Q: What does HSE06+D3 give for cadmium indium sulfide (CdIn₂S₄) (P3̄m1)?
A: The magnetization M is 0.00 Bohr magnetons per atom.

Q: What does r2SCAN give for Ag3Au2Sn (Fddd)?
A: The magnetization M is 0.00 Bohr magnetons per atom.

Q: What does r2SCAN give for TmMn₆Al₆ (Imm2) (remark: 4f moments left out)?
A: The magnetization M is 0.00 Bohr magnetons per atom.

Task: estimate the r2SCAN result for nickel nitride (Ni₃N) (P6₃22).
Answer: magnetization M 0.00 Bohr magnetons per atom